AlI3Cl6 (P-1) | r²SCAN | magnetic moment per atom 0.00 Bohr magnetons per atom
CsCl-type DyMg | r²SCAN (remark: 4f moments left out) | magnetic moment per atom 0.00 Bohr magnetons per atom
Y5Ir2O12 (C2/m, no. 12) | r2SCAN+rVV10 | magnetic moment per atom 0.00 Bohr magnetons per atom
Pr2Zr3O8Br2 (Pbcn, no. 60) | r²SCAN (remark: 4f moments left out) | magnetic moment per atom 0.00 Bohr magnetons per atom